## diamond cubic Si [Fd-3m], vanadium (V, which isn't a vacancy) on Si's site, charge -1, spin 1, about Td symmetry, nucleus: V with 4 Si at 2.44 to 2.45 Å, part of the defect and with the most spin
PBEsol on HSE06 geometries results
remark: not checked against measurements
quadrupole coupling constant e²qQ/h for ⁵¹V: 0.00 MHz